PBEsol gives the (1 0 0) face of PdTi2Ge2 (palladium titanium germanide) in P4/mbm (12.8 Å thick film) a computed energy gap of 0.00 eV. MACE-MPA-0 (machine-learned potential) gives YLu7N4Bi4 in I-42m an average volume per atom of 22.3 Å³/atom. r2SCAN gives the (010) surface of Sr2ZnGeN in P21/m (9.4 Å film) a surface formation energy of 0.96 J/m². r2SCAN predicts that the (1 1 0) face of MgGa5 intermetallic in C2/m (3.7 Å thick film) has a density of electronic states g(E) within roughly 0.2 eV on either side of the Fermi level of 0.431 states/eV per atom.